[PW91] TaZn2 [Cmmm], -1.6% uniaxial strain along [001]: density of states N(E) averaged over approximately E_F ± 0.2 eV = 0.291 states/eV per atom